Calculated properties

With r²SCAN and r²SCAN+rVV10, we obtain for Sr2CaMgSe4 (P2/m, monoclinic) a highest polar LO phonon frequency of 272 cm⁻¹.
With r²SCAN and HSE06, we obtain for TlCr3S5 (C2/m, monoclinic) a highest polar LO phonon frequency of 388 cm⁻¹.
Calculations on Sm2ReO5 (P4/n, tetragonal) with DFT-r2SCAN yield a highest polar LO phonon frequency of 776 cm⁻¹.
With DFT-r2SCAN, we obtain for CaY2HfO6 (R3, rhombohedral) a highest polar LO phonon frequency of 652 cm⁻¹.
With DFT-r2SCAN, we obtain for Ba2Mg3F10 (C2/m, monoclinic) a highest polar LO phonon frequency of 570 cm⁻¹.
With DFT-r2SCAN, we obtain for tin niobate (R3m, rhombohedral) a highest polar LO phonon frequency of 936 cm⁻¹.
Calculations on luzonite-type In0.25Ga0.75N with DFT-r2SCAN yield a highest polar LO phonon frequency of 688 cm⁻¹.
With r²SCAN+U and HSE06, we obtain for Na3CoO3 (P-1, triclinic) a highest polar LO phonon frequency of 736 cm⁻¹.
With r²SCAN+U and HSE06, we obtain for BaMnF5 (P2_12_12_1, orthorhombic) a highest polar LO phonon frequency of 659 cm⁻¹.
Calculations on ordered GeTe0.5Se0.5 (Pmc2_1, orthorhombic) with r²SCAN and r²SCAN+rVV10 yield a highest polar LO phonon frequency of 205 cm⁻¹.
With PBEsol+U, we obtain for Pd2OF3 (Pm, monoclinic) a highest polar LO phonon frequency of 622 cm⁻¹.
With DFT-r2SCAN, we obtain for Sm4N2S3 (C2/m, monoclinic) a highest polar LO phonon frequency of 672 cm⁻¹.